{"formula": "Eu₂PI", "sg": "R-3m", "xc": "r2SCAN+rVV10", "remark": "may be too low, without LO-TO splitting", "high-frequency edge of the phonon DOS [1/cm]": 258}
{"formula": "RuV₃Zr₂", "sg": "P6₃/mmc", "xc": "r²SCAN", "high-frequency edge of the phonon DOS [1/cm]": 322, "average phonon frequency [1/cm]": 188, "Θ_D from the first moment of the phonon DOS [K]": 361, "width of the largest phonon bandgap [1/cm]": 8, "zero-point energy [meV/atom]": 35.0, "specific isochoric heat capacity c_v at T = 298 K [J g⁻¹ K⁻¹]": 0.319}
{"formula": "AlLiCl₄", "sg": "P2₁/c", "xc": "r²SCAN", "high-frequency edge of the phonon DOS [1/cm]": 554, "highest LO phonon frequency at Γ [1/cm]": 554, "average phonon frequency [1/cm]": 207, "Θ_D from the first moment of the phonon DOS [K]": 397, "width of the largest phonon bandgap [1/cm]": 113, "zero-point energy [meV/atom]": 38.5}
{"formula": "ZnIO₄H", "sg": "Cc", "xc": "r2SCAN+rVV10", "high-frequency edge of the phonon DOS [1/cm]": 3677, "highest LO phonon frequency at Γ [1/cm]": 3677}